First-principles data

With GGA-PBEsol, we obtain for cesium tin iodide (CsSnI₃) (Cmcm) an enthalpy of formation of -1.12 eV per atom.
With r²SCAN, we obtain for SbIn₃O₆ (P2₁/m) an enthalpy of formation of -1.62 eV per atom.